First-principles data

## triclinic Cu2TiO3(SeO3) (P-1)
r2SCAN+rVV10 results
largest atomic moment: 0.65 μB
magnetisation: 0.00 T
lead of parallel spins over the best other order: -6 meV per magnetic atom

## tetragonal Hf2VAu (P4/nmm)
DFT-r2SCAN results
volume: 18.7 Å³/atom

## triclinic Ag4CdFe2SnO8 (P1)
DFT-r2SCAN results
energy of formation: -0.96 eV/atom

## MnTiN (P4/nmm)
DFT-r2SCAN results
density: 5.81 g/cm³
cohesive energy: 5.44 eV/atom
states at Fermi level: 0.527 per eV per atom